Computed values

HISS run on interstitial oxygen near the interface between GeO2 and Ge(001), 0.6 Å into the amorphous GeO2 from interface 1, bonded to 2 Ge at charge 0, bonded to 2 Ge at charge -2, Fermi level at the VBM of Ge, against O2 molecules (remark: one site in one model; the defect moves or rebonds away from this site; not checked against measurements) finished: ΔHf (q = 0) = -2.56 eV
rev-vdW-DF2 run on adsorbed H on I-precovered (6.7 nm⁻²) Ni-terminated δ-Ni2Si(100) (cell axes ordered b < a < c), 1.05 nm² cell (remark: this method missed its lab check on clean surfaces) finished: energy of formation from H2(g) = -0.18 eV, weakening of adsorption relative to the clean surface (positive if weaker) = 0.09 eV
r²SCAN+rVV10//rev-vdW-DF2 run on NH2NH on Cl/Mo(321) at an Cl precoverage of 7.2 atoms/nm², 1.11 nm² cell (remark: the same calculation in rev-vdW-DF2 missed its lab check on clean surfaces) finished: E_f (vs. NH3(g), H2(g)) = 0.20 eV, weakening of adsorption relative to the clean surface (positive if weaker) = 0.55 eV
RPBE//rev-vdW-DF2 run on Ni(CH3N(CH3)CH2C(CH3)O) adsorbed on Al-terminated NiAl(100) (remark: the same calculation in rev-vdW-DF2 missed its lab check) finished: E_form (ref. Ni(s), CH4(g), H2O(g), NH3(g), H2(g)) = 4.49 eV
optB88-vdW//rev-vdW-DF2 run on Rh(100) with adsorbed SiHCl (remark: the same calculation in rev-vdW-DF2 missed its lab check) finished: reaction energy to form it from the gases SiH4, HCl and H2 = -2.78 eV
r²SCAN+rVV10//rev-vdW-DF2 run on Ir(CH3C(O)CHC(CH2)O) adsorbed on Ir(100) (remark: the same calculation in rev-vdW-DF2 missed its lab check) finished: formation energy ΔEf with respect to solid iridium and gaseous CH4, H2O and H2 = 4.79 eV
r²SCAN+rVV10//rev-vdW-DF2 run on cyclo[C(CH3)CH2CH2CH2CH2] on D0₂₃ ZrAl3(110) with Al termination (remark: the same calculation in rev-vdW-DF2 missed its lab check) finished: E_f (vs. CH4(g), H2(g)) = 4.68 eV
RPBE//rev-vdW-DF2 run on CH2CC adsorbed on Al/Cu-terminated η2-CuAl(001) (axes b < c < a) (remark: the same calculation in rev-vdW-DF2 missed its lab check) finished: E_f (vs. CH4(g), H2(g)) = 5.06 eV
HSE run on oxygen vacancy in low-density amorphous InGaZnO4 (4.75 g/cm³), mean over 5 sites with 1 In + 1 Ga + 1 Zn around the O site, Fermi level at the conduction band minimum, against ½O2 (remark: a learned potential made the glass; not checked against measurements) finished: charged-state formation energy (q = +2) = 3.98 eV
HISS run on O interstitial in amorphous In-Ga-O (In:Ga = 1:5), at a site where it rests at charge 0 as a peroxide ion, with O bonded to Ga at 1.97 Å, Ga at 2.01 Å, and O bonded to Ga at 1.95 Å, In at 2.23 Å, Fermi level at the conduction band minimum, against ½O2 (remark: a learned potential made the glass; not checked against measurements, and a related check on crystals missed; a single hole may be bound too weakly; one site in one model) finished: charged-state formation energy (q = -1) = -0.18 eV
RPBE//rev-vdW-DF2 run on AlHCp adsorbed on Al-terminated Ni2Al3(10-11) (remark: the same calculation in rev-vdW-DF2 missed its lab check) finished: ΔEf (vs. Al(s), CH4(g), H2(g)) = 6.12 eV
r²SCAN+rVV10//rev-vdW-DF2 run on C2H5 adsorbed on the Ru(0001) surface with 1.9 preadsorbed EtCp ligands per nm², 1.59 nm² cell (remark: the same calculation in rev-vdW-DF2 missed its lab check on clean surfaces) finished: E_f (vs. CH4(g), H2(g)) = 1.12 eV
HSE run on interstitial boron near the interface between Si4O5N2 and Si(001), 0.5 Å into the amorphous Si4O5N2 from interface 2, bonded to 1 O + 2 Si at charge +1, bonded to 1 N + 1 O + 1 Si at charge -1, Fermi level at the VBM of Si, against α-rhombohedral B (remark: one site in one model; includes a wider rearrangement of the stack; not checked against measurements) finished: ΔHf (q = -1) = 3.55 eV
HSE06 (relaxed in HSE06) run on one F atom replacing one O atom in amorphous In-Ga-Zn oxide (In:Ga:Zn atomic ratio 3:2:1), at an O site originally bonded to Ga at 1.87 Å, Zn at 2.04 Å, Zn at 2.09 Å, In at 2.10 Å, Fermi level at the conduction band minimum, against ½F2 and ½O2 (remark: a learned potential made the glass; not checked against measurements; one site in one model; includes a lasting rearrangement of the glass) finished: charged-state formation energy (q = +1) = -0.77 eV
RPBE on r²SCAN geometries run on NiSi2 in Fm-3m, neutral Si vacancy, rich limits set by the pure elements or spontaneous vacancies, ignoring other compounds (remark: not checked against measurements) finished: E_f (Ni-rich) = 0.12 eV, E_f (Si-rich) = 0.59 eV
r²SCAN run on interstitial Si near the interface of SiO2 on Si3N4, 1.8 Å into the amorphous SiO2 from interface 1, bonded to 1 N + 2 O + 1 Si at charge +2, bonded to 2 O + 2 Si at charge 0, Fermi level at the VBM of amorphous Si3N4, against Si (remark: one site in one model; includes a wider rearrangement of the stack; the defect moves or rebonds away from this site; not checked against measurements) finished: ΔHf (q = 0) = 1.95 eV